Relaxed structures from a DFT study of the aqueous oxidation of the Si-Ge bond of Si(GeH3)2(OH)-GeH3 (a cluster model of SiGe) by H2O2 with HCl; 3 further explicit waters, its parts already together, multistep oxidation

They can include metastable forms and fragments. Learned potentials proposed many of the starting structures.

The reactants' complex (1 Cl, 3 Ge, 19 H, 6 O and 1 Si atoms, singlet), relaxed in B3LYP-D4 in a continuum of water:
30
pbc="F F F"
O 0.468 0.919 0.088
Si -1.101 1.388 0.499
Ge -1.009 3.066 2.207
Ge -2.066 2.238 -1.517
Ge -2.336 -0.513 1.285
O 1.684 -0.849 1.671
O 3.112 -0.692 1.588
Cl 1.215 -3.599 0.349
O 3.123 -1.541 -1.072
O -0.531 -2.248 -1.861
O 1.09 -0.296 -2.084
H 0.936 0.298 0.714
H -0.343 2.515 3.486
H -2.433 3.539 2.569
H -0.197 4.291 1.733
H -2.109 1.14 -2.6
H -3.507 2.715 -1.245
H -1.252 3.43 -2.065
H -2.7 -1.474 0.131
H -1.518 -1.307 2.325
H -3.652 -0.055 1.948
H 1.514 -1.777 1.335
H 3.291 -0.784 0.62
H 3.893 -1.826 -1.589
H -1.366 -1.949 -1.462
H 1.961 -0.742 -1.803
H -0.068 -2.744 -1.139
H 2.673 -2.363 -0.761
H 0.393 -1.063 -2.069
H 0.835 0.283 -1.281

The products' complex (1 Cl, 3 Ge, 19 H, 6 O and 1 Si atoms, singlet), relaxed in B3LYP-D4 in a continuum of water:
30
pbc="F F F"
O 0.878 -0.989 0.407
Si -0.571 -1.401 -0.296
Ge -1.77 -2.575 1.413
Ge -0.215 -2.68 -2.292
Ge -3.072 0.373 -1.224
O 0.7 0.538 2.677
O -1.357 -0.001 -0.691
Cl 2.907 0.414 -1.424
O 1.131 2.725 1.409
O 0.318 2.18 -0.941
O 3.634 2.417 0.872
H 0.774 -0.087 1.914
H -0.987 -3.82 1.88
H -3.147 -3.045 0.902
H -2 -1.663 2.638
H 0.675 -3.911 -2.02
H -1.562 -3.187 -2.849
H 0.46 -1.831 -3.391
H -3.065 1.894 -1.398
H -3.297 -0.391 -2.536
H -3.986 -0.11 -0.091
H 0.908 1.893 1.971
H 1.577 -0.571 -0.164
H -0.202 0.424 3.015
H 0.729 2.546 0.467
H 2.143 2.688 1.257
H -0.341 1.449 -0.864
H 1.133 1.724 -1.255
H 3.529 1.795 0.11
H 4.077 3.199 0.506

The products' complex (1 Cl, 3 Ge, 19 H, 6 O and 1 Si atoms, singlet), relaxed in B3LYP-D4 in a continuum of water:
30
pbc="F F F"
O -0.686 -0.702 -1.327
Si -0.526 0.904 -0.936
Ge 0.107 2.145 -2.893
Ge -2.656 1.55 -0.061
Ge 2.377 1.506 0.321
O -0.154 -2.19 2.124
O 0.585 1.109 0.269
Cl 1.834 -2.138 -2.135
O 2.102 -2.414 0.93
O -0.279 0.298 2.732
O -1.968 -2.41 0.333
H 0.131 -1.186 -1.648
H 1.22 1.44 -3.697
H 0.608 3.558 -2.524
H -1.115 2.306 -3.824
H -2.693 3.071 0.194
H -2.947 0.838 1.279
H -3.795 1.206 -1.045
H 2.96 0.521 1.34
H 2.454 2.964 0.792
H 2.906 1.303 -1.103
H -0.894 -2.339 1.423
H 0.022 0.683 1.872
H 2.021 -2.326 -0.057
H 0.749 -2.285 1.637
H 2.666 -1.67 1.2
H -0.227 -1.206 2.417
H -1.206 0.575 2.818
H -2.029 -3.289 -0.072
H -1.57 -1.821 -0.359

An intermediate (1 Cl, 3 Ge, 19 H, 6 O and 1 Si atoms, singlet), relaxed in B3LYP-D4 in a continuum of water:
30
pbc="F F F"
O -1.13 1.588 0
Si 0.233 0.058 -0.559
Ge -0.484 0.33 -2.828
Ge -1.099 -1.482 0.721
Ge 1.95 1.61 0.095
O 1.597 -1.163 -0.905
O 1.095 -2.377 -1.527
Cl 1.469 -0.375 3.316
O 2.709 -1.95 1.177
O -0.865 1.74 2.683
O -3.605 0.882 -0.785
H -1.109 1.706 0.991
H 0.642 -0.081 -3.804
H -0.857 1.798 -3.125
H -1.721 -0.535 -3.156
H -0.299 -2.714 1.19
H -1.779 -0.843 1.945
H -2.242 -1.999 -0.191
H 2.252 2.48 -1.15
H 1.522 2.562 1.224
H 3.268 0.921 0.497
H 2.25 -1.633 0.261
H 1.47 -2.307 -2.424
H 2.483 -2.888 1.319
H 2.275 -1.414 1.947
H -3.702 1.091 -1.728
H -0.501 2.602 2.939
H -0.143 1.099 2.878
H -2.072 1.381 -0.252
H -3.607 -0.089 -0.751
